DFT results

Calculations on Al1 Ga1 Sb2 in No. 160 (ε_biax = +2.4% in the (0001) plane) with r²SCAN yield a lattice constant a of 4.462 Å, a lattice constant c of 21.10 Å, a density of 4.660 g/cm³, a mean distance to the nearest neighbour of 2.673 Å, a shortest distance from Ga to its first shell of neighbours of 2.666 Å and a longest distance from Ga to its first shell of neighbours of 2.711 Å.